Calculated properties

According to r2SCAN+D3(BJ), a two-dimensional crystal of W2SSe3 [C2/m, no. 12] (1 layer) has a cleavage energy Ecl of 0.46 J m-2.
According to PBE+D2, a two-dimensional crystal of CdP2SnS6 [R-3, no. 148] (3 layers) (remark: doubtful: it includes the strain energy of another functional's geometry) has a cleavage energy Ecl of 0.17 J m-2.